DFT results

Crystal	System	Functional	Remark	Result
two-atom system of uncharged N and Sc in free space	lowest electronic state found, relative to the separated-atom limit	scalar-relativistic Hartree-Fock	not checked against measurements	interatomic potential at 0.9 Å 38.90 eV; interatomic potential at 1 Å 22.76 eV; interatomic potential at 1.1 Å 13.61 eV; interatomic potential at 1.2 Å 7.960 eV; interatomic potential at 1.3 Å 4.610 eV; interatomic potential at 1.4 Å 2.527 eV
an isolated pair of neutral Zn and Cd atoms	lowest electronic state found, relative to the separate atoms	scalar-relativistic r2SCAN	not checked against measurements	interatomic potential at 2.4 Å 0.402 eV; interatomic potential at 2.6 Å 0.111 eV; interatomic potential at 2.8 Å -0.014 eV; interatomic potential at 3 Å -0.060 eV
an isolated pair of neutral F and Os atoms	lowest electronic state found, relative to the separate atoms	scalar-relativistic LDA	not checked against measurements; lacks spin-orbit coupling, which matters here	interatomic potential at 1.4 Å 0.259 eV; interatomic potential at 1.5 Å -3.085 eV; interatomic potential at 1.6 Å -4.788 eV
two-atom system of uncharged Ca and Pt in free space	lowest electronic state found, relative to the separated-atom limit	scalar-relativistic CCSD(T)	not checked against measurements; lacks spin-orbit coupling, which matters here	interatomic potential at 1.6 Å 6.120 eV; interatomic potential at 1.8 Å 0.106 eV; interatomic potential at 2 Å -2.304 eV